[r2SCAN+rVV10] free-standing (111) slab of monoclinic (P21/c) ZrO2 with 8 cation layers, 4 H2O adsorbed on each surface per 49 Å² cell (remark: not checked against measurements): mean bond length of O bound to 3 cations (at the surface) = 2.12 Å, mean Bader charge of O bound to 3 cations (at the surface) = -1.31 e, mean bond length of O bound to 4 cations (at the surface) = 2.19 Å, mean Bader charge of O bound to 4 cations (at the surface) = -1.35 e, mean bond length of OH bound to 1 cation (at the surface) = 2.13 Å, mean Bader charge of OH bound to 1 cation (at the surface) = -0.70 e
[r2SCAN+rVV10] free-standing (011) slab of polar orthorhombic (Pca21) HfO2 with 8 cation layers, polarization along c, H2O adsorbed on both sides, 2 per side per 37 Å² surface cell (remark: not checked against measurements): mean bond length of O bound to 3 cations (at the polarization's positive face) = 2.11 Å, mean Bader charge of O bound to 3 cations (at the polarization's positive face) = -1.31 e, mean bond length of OH bound to 1 cation (at the polarization's positive face) = 2.07 Å, mean Bader charge of OH bound to 1 cation (at the polarization's positive face) = -0.70 e, mean bond length of OH bound to 2 cations (at the polarization's positive face) = 2.19 Å, mean Bader charge of OH bound to 2 cations (at the polarization's positive face) = -0.71 e